We ran MACE-MPA-0 (machine-learned potential) on iron palladium (R3̄m) and found that its incompressibility is 164 GPa. We ran vdW-DF-cx on sulfur (P3₁21) and found that its incompressibility is 16 GPa. Measurements on S (Fddd) find a bulk modulus of 7.8 GPa (298 K). We ran DFT (PBEsol) on Heusler MnCo₂Ga (Fm3̄m) and found that its incompressibility is 222 GPa. When V4C (Pm-3m) is calculated with PET-MAD-S 1.6 (machine-learned potential), the incompressibility is 198 GPa.